DFT results

GGA-PBEsol gives cotunnite (PbCl2) (space group Pnma) (+2.4% biaxial strain in the (010) plane) a lowest optical phonon at the zone centre (negative if imaginary) of 18.34 cm⁻¹, a mean electronic relative permittivity of 5.055 and a long-wavelength refractive index (mean over directions) of 2.248. Experimentally, unstrained PbCl2 (Pnma) has an electronic permittivity of 4.5 (square of refractive index). Experimentally, unstrained PbCl2 (cotunnite, Pnma) has a refractive index of 2.2 (at 589 nm).
EAM (force field) predicts that CoCu (space group P-6m2, hexagonal) has a lowest optical phonon at the zone centre (negative if imaginary) of 118.2 cm⁻¹.
GGA-PBEsol gives Al3TaO7 (space group C222_1, orthorhombic) a lowest optical phonon at the zone centre (negative if imaginary) of -266.1 cm⁻¹.
GGA-PBEsol gives wurtzite CdSe (space group P63mc) (-2% uniaxial strain along [0001]) a lowest optical phonon at the zone centre (negative if imaginary) of 31.65 cm⁻¹.
PET-OMat-S (machine-learned potential) predicts that TiMoAl2 (space group P4/mmm, tetragonal) has a lowest optical phonon at the zone centre (negative if imaginary) of 117.9 cm⁻¹.
GGA-PBEsol gives Ruddlesden-Popper barium orthostannate (biaxially strained by +3% in the (110) plane) a lowest optical phonon at the zone centre (negative if imaginary) of 63.64 cm⁻¹, a mean electronic relative permittivity of 4.386 and a long-wavelength refractive index (mean over directions) of 2.094.
MACE-MPA-0 (machine-learned potential) gives LaYTi2O6 (space group P-3m1, trigonal) a lowest optical phonon at the zone centre (negative if imaginary) of 60.44 cm⁻¹.
PET-OMAD-S (machine-learned potential) predicts that beta-MoSi2 (space group P6222) has a lowest optical phonon at the zone centre (negative if imaginary) of 183.8 cm⁻¹.
CHGNet 0.3.0 (machine-learned potential) predicts that LiMg (space group P-6m2, hexagonal) (biaxially strained by -1.5% in the (10-10) plane) has a lowest optical phonon at the zone centre (negative if imaginary) of 129.1 cm⁻¹.
GGA-PBE predicts that lithium indium oxide (space group Cmmm, orthorhombic) has a lowest optical phonon at the zone centre (negative if imaginary) of 59.15 cm⁻¹ and a mean electronic relative permittivity of 3.927.
MACE-MPA-0 (machine-learned potential) gives Co2HfPt2 (space group I4/mmm, tetragonal) a lowest optical phonon at the zone centre (negative if imaginary) of 82.40 cm⁻¹.
r²SCAN gives GaAl5P3As3 (space group P3m1) a lowest optical phonon at the zone centre (negative if imaginary) of 52.08 cm⁻¹, a mean electronic relative permittivity of 8.144 and a long-wavelength refractive index (mean over directions) of 2.854.
LDA gives CuSnO2 (space group P4mm, tetragonal) a lowest optical phonon at the zone centre (negative if imaginary) of 152.3 cm⁻¹.
PET-MAD-S 1.6 (machine-learned potential) predicts that SnSi4C3Ge2 (space group P3m1, trigonal) has a lowest optical phonon at the zone centre (negative if imaginary) of 55.10 cm⁻¹.
MEAM (force field) gives MnFe2Ni3 (space group Pmma, orthorhombic) a lowest optical phonon at the zone centre (negative if imaginary) of -71.68 cm⁻¹.
MACE-MPA-0 (machine-learned potential) gives Pb3GeTeSe3 (space group Cm, monoclinic) a lowest optical phonon at the zone centre (negative if imaginary) of 16.18 cm⁻¹.